Computed values

BiSbSeTe2 in R-3m, sheet, 3 layers by MS0 (remark: doubtful) -> electron affinity χ 4.55 eV